We ran r2SCAN meta-GGA on Rh2Ca5 (C2/c) and found that its B0 is 37 GPa.